Simulation summary

Calculations on La5InSn2 (space group I4/mcm) with r2SCAN meta-GGA yield an absolute value of the spin moment μS at the La site (SOC included) of 0.15 μB and a net spin magnetisation including spin-orbit coupling of 1.83 μB per formula unit.
With r2SCAN meta-GGA, we obtain for Na2CdPuS4 (space group P2/m) an absolute value of the spin moment μS at the Pu site (SOC included) of 3.76 μB.